[PBEsol] chalcopyrite MgSiN2, -1.6% uniaxial strain along [001]: volume per atom = 10.6 Å³/atom
[MACE-MPA-0 (machine-learned potential)] Al4TeSeS2 in Fmm2 (remark: doubtful: it relaxed to a cell whose proportions differ from the given one's by over 8%): formation enthalpy = -0.44 eV per atom
[PBE+D3(BJ)] VCl2Br2 in Cm, at 3 GPa: magnetization M = 0.20 Bohr magnetons per atom
[PBEsol] Cd2SSe in R3m: volume per atom = 26.5 Å³/atom
[SevenNet-l3i5 (machine-learned potential)] Pt5Co2Mn3 in P2/m: G_VRH = 73.24 GPa, Hill Young's modulus EH = 192.3 GPa, ν (Hill average) = 0.313, longitudinal wave speed cL in a polycrystal = 4.253 km/s, shear sound speed (polycrystalline) = 2.220 km/s, θD from the mean sound velocity = 306.4 K
[PBE+D3(BJ)] beta-Ge3N4: calculated E_gap = 2.18 eV
[PBE] Mo3Hf2SiCN3 in Imm2 (remark: doubtful: it includes the strain energy of another functional's geometry): formation enthalpy = -0.55 eV per atom
[GFN1-xTB (tight binding)] CrNb2Se4 in C2/m: calculated E_gap = 0.00 eV
[PBE] ZrS2, isolated sheet: ionization potential (IP) = 6.86 eV
[optB86b-vdW] Ni2VSi in Fm-3m: volume per atom = 11.4 Å³/atom
[optB88-vdW] Na2MoO4 in Cmcm, on the lattice of Na2CrO4: CBM effective mass = 4.08 m_e
[r2SCAN+D3(BJ)] Li2S in P4_2/mnm: CBM effective mass = 0.47 m_e
[HSE06] CdNi2Cl6, sheet, on the lattice of MnNi2Cl6: calculated E_gap = 4.26 eV
[PBEsol] Ga4PAsSb2 in Cm: a = 13.63 angstrom, b = 4.127 angstrom, unit cell dimension c = 7.142 angstrom, D_calc = 5.274 g/cm^3, mean nearest-neighbor separation = 2.461 angstrom, angle β between the conventional lattice vectors a and c = 100.1 °
[WC] TiHfPbCaO6 in Pm (remark: doubtful: the cell's symmetry or starting geometry may have kept it from a lower structure): calculated minimum vertical band gap = 2.815 eV
[SCAN] InGa2PBi2 in I-4m2: electronic density of states near the Fermi level (within about 0.2 eV) = 0.127 states/eV per atom
[PBE] Ti2CaBaO6 in Amm2: orientationally averaged electronic relative permittivity εr,∞ = 5.702, zero-frequency electronic refractive index (directional average) = 2.388
[PBE] Cd5ZnSe6 in R3: CBM effective mass = 0.06 m_e
[GW (G0W0@PBE)] Co2TiZrP2 in P-4m2: calculated E_gap = 1.39 eV
[LDA] MnCaSe2 in I4_1/amd: calculated E_gap = 0.61 eV
[PBEsol] Zn4PdPt3 in Pmm2: largest Pd–ligand distance in the first coordination shell = 2.786 angstrom
[SCAN] AlGaAu in F-43m: electronic density of states near the Fermi level (within about 0.2 eV) = 0.278 states/eV per atom, Fermi velocity averaged over the Fermi surface = 12.00 10⁵ m/s
[PBEsol] Ge3Si3N8 in P-6, +1% biaxial strain in the (0001) plane (remark: doubtful): directionally averaged hole effective mass (harmonic mean) = 2.810 m_e, E(ε) − E(0) = 3.156 meV atom⁻¹
[PBEsol] MnCuSb in I-4m2: a = 4.243 angstrom, unit cell dimension c = 5.939 angstrom, D_calc = 7.462 g/cm^3, mean nearest-neighbor separation = 2.589 angstrom, shortest Cu–neighbor distance in the first coordination shell = 2.589 angstrom, largest Cu–ligand distance in the first coordination shell = 2.589 angstrom